[DFT-PBEsol] NbVRu3Ge2 (R3m), 2 + 2 superlattice: formation energy = -0.4 eV per atom
[DFT-PBEsol] Mn2Cu5Ni5 (No. 26), superlattice with 2/2 periodicity: formation energy = 0.1 eV per atom